One impact of a neutral 25 eV Ar atom on F-modified Si(100) (8.5 F nm⁻² added to the bare p(2×2) buckled-dimer reconstruction) (incidence along the surface normal, impact parameter 0.78 Å with respect to F at height 1.4 Å and 0.24 Å with respect to Si at depth 0.1 Å, surface temperature 0 K, depth counted downward from the top host atom) was studied in r2SCAN molecular dynamics (remark: one trajectory, not a mean), where its lattice kinetic energy of the slab at time 487.1 fs equals 4.47 eV.